Relaxed structures from a DFT study of an As vacancy near the interface of pseudomorphic In0.5Ga0.5As on InP(001)

They can include metastable forms and reference structures, such as a clean host or a free molecule. Learned potentials proposed many of the starting structures, and made any amorphous part.

A periodic cell (As111Ga48In144P80, charge -3), relaxed in HSE06:
383
Lattice="11.8138 11.8138 0 -11.8138 11.8138 0 0 0 35.5036" pbc="T T T"
As -1.537 1.569 0.745
As 1.533 4.34 0.744
As -7.444 7.475 0.745
As -1.537 7.476 0.748
As 4.37 7.476 0.744
As -4.373 10.247 0.744
As 1.534 10.247 0.748
As 7.44 10.247 0.744
As -7.444 13.383 0.74
As -1.536 13.384 0.744
As 4.37 13.382 0.748
As -4.374 16.155 0.74
As 1.533 16.154 0.745
As 7.44 16.153 0.748
As -1.537 19.29 0.742
As 1.532 22.061 0.74
In -0.002 0.001 2.182
Ga -2.955 2.955 2.234
Ga 2.952 2.955 2.229
In -5.91 5.909 2.185
In -0.002 5.908 2.185
In 5.905 5.908 2.181
Ga -8.865 8.864 2.228
Ga -2.957 8.864 2.234
Ga 2.952 8.863 2.234
Ga 8.858 8.863 2.23
In -5.91 11.817 2.18
In -0.003 11.816 2.185
In 5.905 11.815 2.185
Ga -2.957 14.773 2.227
Ga 2.95 14.77 2.233
In -0.004 17.724 2.18
As -1.602 4.458 3.679
As 4.305 4.458 3.675
As -4.318 7.369 3.679
As 1.592 7.366 3.678
As -7.513 10.366 3.671
As -1.605 10.367 3.679
As 4.304 10.365 3.679
As 10.211 10.365 3.676
As -10.222 13.273 3.675
As -4.317 13.278 3.67
As 1.59 13.275 3.678
As 7.498 13.273 3.678
As -1.605 16.274 3.673
As 4.302 16.273 3.679
As -4.316 19.181 3.675
As 1.589 19.183 3.672
In -0.006 2.958 5.132
In -5.92 8.87 5.129
In -0.007 8.867 5.131
In 5.902 8.867 5.132
In -5.912 14.774 5.13
In -0.01 14.778 5.129
In 5.899 14.774 5.132
In -0.008 20.68 5.131
Ga -2.961 5.915 5.172
Ga 2.949 5.912 5.171
Ga -8.867 11.819 5.169
Ga -2.965 11.829 5.167
Ga 2.946 11.822 5.172
Ga 8.854 11.82 5.172
Ga -2.96 17.729 5.169
Ga 2.942 17.731 5.168
As -4.333 4.435 6.618
As 1.577 4.431 6.617
As -1.596 7.403 6.619
As 4.314 7.399 6.619
As -10.241 10.341 6.617
As 1.574 10.341 6.618
As 7.481 10.341 6.619
As -4.345 10.355 6.611
As -7.499 13.304 6.615
As -1.599 13.314 6.617
As 4.311 13.309 6.619
As 10.22 13.306 6.619
As -4.333 16.25 6.617
As 1.567 16.255 6.616
As -1.596 19.215 6.618
As 4.306 19.217 6.617
Ga -2.965 2.964 8.097
Ga 2.948 2.959 8.094
In -0.008 5.916 8.095
In 5.9 5.921 8.101
Ga -2.975 8.886 8.079
Ga 2.945 8.872 8.097
Ga 8.849 8.871 8.1
In -5.923 11.83 8.112
In -0.013 11.83 8.092
In 5.895 11.825 8.1
In 11.8 11.82 8.101
Ga -2.965 14.786 8.1
Ga 2.937 14.787 8.09
In -0.016 17.735 8.105
In 5.891 17.733 8.093
Ga 2.935 20.686 8.1
As -4.337 7.417 9.542
As -1.618 10.358 9.547
As -1.602 4.441 9.557
As 4.308 4.437 9.556
As 1.581 7.396 9.558
As -7.522 10.348 9.569
As 10.206 10.348 9.564
As 4.301 10.351 9.561
As -10.233 13.301 9.557
As -4.33 13.317 9.57
As 1.57 13.317 9.552
As 7.484 13.306 9.561
As -1.615 16.267 9.572
As 4.294 16.263 9.556
As -4.33 19.217 9.566
As 1.565 19.223 9.57
In -0.012 2.958 11.04
Ga -2.973 5.941 11.009
Ga 2.949 5.915 11.036
In -5.929 8.871 11.048
In -0.026 8.88 11.017
Ga -2.965 11.838 11.043
Ga 2.933 11.84 11.029
Ga 8.839 11.824 11.048
In -0.019 14.788 11.043
In 5.884 14.783 11.036
Ga 2.931 17.741 11.038
In 5.897 8.884 11.054
Ga -8.892 11.819 11.054
In -5.911 14.801 11.061
Ga -2.972 17.751 11.063
In -0.03 20.691 11.067
As 1.575 4.447 12.494
As -4.346 4.49 12.46
As -1.593 7.386 12.485
As 4.309 7.384 12.495
As -10.282 10.378 12.538
As -4.332 10.357 12.5
As 1.547 10.37 12.467
As 7.473 10.368 12.516
As -7.498 13.287 12.493
As -1.602 13.309 12.514
As 4.299 13.301 12.494
As 10.215 13.296 12.497
As -4.352 16.305 12.539
As 1.557 16.282 12.504
As -1.628 19.23 12.541
As 4.293 19.207 12.514
Ga -2.987 2.998 13.909
Ga 2.947 2.955 13.949
Ga 2.927 8.888 13.921
In -0.009 5.92 13.998
Ga -2.957 8.866 13.952
Ga 8.819 8.902 14.04
In -5.916 11.824 14.002
In -0.001 11.838 14.004
In 5.881 11.839 14.021
Ga -2.966 14.811 13.973
Ga 2.93 14.789 13.953
In -0.028 17.75 14.011
In 5.884 17.727 14.004
Ga 2.908 20.689 13.971
In 5.903 5.993 14.073
In 11.719 11.81 14.076
As -1.601 4.408 15.417
As 4.299 4.412 15.428
As -4.311 7.407 15.433
As 1.599 7.411 15.419
As -7.515 10.32 15.438
As -1.592 10.314 15.434
As 4.277 10.293 15.392
As -10.228 13.32 15.428
As -4.316 13.327 15.44
As 1.595 13.333 15.446
As 7.493 13.393 15.373
As 4.284 16.235 15.445
As -1.628 16.273 15.473
As 1.541 19.259 15.474
As 7.413 7.539 15.561
As 10.065 10.408 15.561
In 0.004 2.966 16.939
Ga -2.963 5.883 16.883
Ga 2.95 5.906 16.892
In -5.915 8.855 16.926
In 0.028 8.87 16.937
Ga -8.882 11.818 16.885
Ga -2.947 11.82 16.876
Ga 3.03 11.847 16.871
In 5.852 14.714 16.932
In -5.912 14.79 16.936
In -0.002 14.798 16.93
Ga 2.914 17.725 16.883
Ga -2.984 17.819 16.915
In -0.108 20.713 16.957
Ga 8.575 11.906 17.097
In 5.876 9.119 17.177
As -4.358 4.468 18.342
As -1.528 7.286 18.342
As 4.355 7.273 18.333
As 1.592 10.415 18.341
As 10.312 13.229 18.345
As 1.534 4.524 18.357
As -10.296 10.429 18.359
As -4.369 10.425 18.353
As 4.611 12.95 18.412
As -7.448 13.204 18.356
As -1.521 13.195 18.356
As 1.565 16.303 18.394
As -4.375 16.351 18.366
As 4.373 19.093 18.356
As -1.665 19.233 18.462
In 6.805 11.079 19.013
In 3.095 14.62 19.826
In 2.947 2.959 19.92
In -2.941 8.848 19.904
In 0.048 11.79 19.928
In -2.947 14.772 19.9
In 5.929 17.678 19.928
In -0.037 17.757 19.922
In 2.946 20.669 19.899
In 0.006 5.907 19.962
In 5.894 5.934 19.963
In 3.039 8.872 19.953
In 8.615 9.105 20.001
In -5.908 11.814 19.951
In 11.793 11.824 19.968
In 8.866 14.704 19.953
P 4.641 10.381 21.206
P 7.338 13.093 21.181
P 1.482 1.493 21.419
P -1.463 4.407 21.408
P -4.429 7.386 21.394
P 1.483 7.403 21.401
P -7.374 10.308 21.404
P -1.451 10.308 21.393
P -4.428 13.306 21.405
P 1.536 13.269 21.378
P -7.374 16.216 21.415
P -1.445 16.204 21.401
P 4.477 16.157 21.372
P 1.493 19.188 21.403
P -4.43 19.162 21.462
P -1.404 22.111 21.457
In 3.089 11.706 22.725
In 6.002 14.612 22.741
In 5.86 8.873 22.822
In -2.934 11.803 22.843
In 8.857 11.835 22.78
In 0.056 14.731 22.845
In 2.99 17.661 22.81
In 0 2.948 22.898
In -2.947 5.885 22.856
In 2.956 5.908 22.86
In -5.898 8.842 22.88
In 0.021 8.85 22.89
In -8.854 11.807 22.862
In -5.9 14.764 22.896
In -2.94 17.685 22.863
In 0.046 20.657 22.906
P -1.476 7.368 24.349
P -4.413 10.332 24.342
P 1.533 10.342 24.307
P 7.407 10.322 24.305
P 4.463 13.242 24.288
P -1.45 13.271 24.331
P 10.335 13.265 24.344
P 1.51 16.222 24.333
P 7.385 16.18 24.292
P 4.439 19.155 24.33
P 1.49 4.428 24.359
P 4.435 7.37 24.352
P -10.292 10.325 24.378
P -7.375 13.272 24.36
P -4.407 16.218 24.373
P -1.455 19.164 24.351
In 0.006 5.899 25.817
In -8.825 8.831 25.817
In -2.943 8.848 25.813
In 2.961 8.848 25.801
In -5.891 11.799 25.815
In 0.042 11.792 25.779
In 5.934 11.786 25.769
In -2.927 14.736 25.814
In 3.001 14.72 25.761
In -8.852 14.759 25.819
In 8.87 14.752 25.796
In -5.897 17.714 25.806
In 0.026 17.693 25.801
In 5.929 17.667 25.771
In -2.949 20.668 25.777
In 0.006 23.615 25.804
P -1.472 4.418 27.293
P -4.428 7.353 27.274
P 1.483 7.377 27.297
P -7.359 10.318 27.302
P -1.453 10.332 27.28
P 4.449 10.327 27.28
P -10.33 13.276 27.296
P -4.413 13.27 27.301
P 1.503 13.276 27.274
P 7.391 13.271 27.281
P -7.369 16.235 27.298
P -1.454 16.224 27.293
P 4.445 16.215 27.274
P -4.413 19.188 27.286
P 1.495 19.174 27.293
P -1.467 22.132 27.285
In 5.918 8.85 28.745
In 2.972 11.799 28.746
In 8.87 11.801 28.746
In 0.026 14.746 28.747
In 5.921 14.747 28.746
In -2.939 17.709 28.748
In 2.974 17.694 28.748
In 0.012 20.659 28.747
In 0.006 2.943 28.756
In -2.947 5.895 28.756
In 2.962 5.899 28.758
In -5.887 8.834 28.756
In 0.008 8.852 28.758
In -8.849 11.799 28.756
In -2.932 11.795 28.759
In -5.894 14.755 28.757
P 1.487 4.415 30.24
P -1.478 7.383 30.24
P 4.435 7.385 30.238
P -4.411 10.313 30.239
P 1.492 10.324 30.237
P 7.397 10.321 30.235
P -7.379 13.287 30.239
P -1.465 13.288 30.238
P 4.434 13.287 30.237
P 10.337 13.286 30.238
P -4.413 16.229 30.237
P 1.496 16.222 30.238
P 7.393 16.224 30.237
P -1.471 19.193 30.236
P 4.435 19.187 30.237
P 1.489 22.13 30.237
In 0.005 5.9 31.689
In -2.945 8.85 31.733
In 2.961 8.854 31.724
In -5.896 11.801 31.685
In 0.012 11.805 31.691
In 5.915 11.804 31.686
In -8.854 14.759 31.724
In -2.942 14.759 31.721
In 2.965 14.755 31.726
In 8.866 14.758 31.724
In -5.899 17.714 31.685
In 0.011 17.71 31.684
In 5.915 17.708 31.691
In -2.946 20.666 31.72
In 2.962 20.661 31.721
In 0.007 23.618 31.685
P -1.469 4.447 33.19
P 4.44 4.448 33.187
P -4.433 7.355 33.193
P 1.474 7.359 33.189
P -7.373 10.351 33.186
P -1.464 10.354 33.193
P 4.44 10.354 33.19
P 10.346 10.353 33.187
P -10.34 13.264 33.187
P -4.43 13.264 33.185
P 1.477 13.264 33.192
P 7.381 13.264 33.19
P -1.464 16.26 33.188
P 4.441 16.258 33.193
P -4.432 19.173 33.187
P 1.475 19.169 33.187
In 0.002 2.949 34.64
In -5.905 8.855 34.641
In 0.004 8.856 34.644
In 5.91 8.856 34.64
In -5.903 14.763 34.636
In 0.004 14.763 34.641
In 5.911 14.762 34.644
In 0.003 20.67 34.637
In -2.95 5.902 34.691
In 2.957 5.904 34.685
In -8.857 11.81 34.682
In -2.95 11.811 34.687
In 2.958 11.809 34.69
In 8.864 11.81 34.686
In -2.949 17.718 34.683
In 2.957 17.716 34.687
